Calculated properties

Compound	Theory	Remark	Shortest bond from adsorbate Pt to surface Pt [Å]	d(Pt–P) in the adsorbate [Å]	Length of the longest F-P bond within the adsorbed species [Å]
Pt(PF3)3 on the (111) surface of platinum	rev-vdW-DF2	some starts fell apart, so it may be short-lived	2.70	2.29	1.58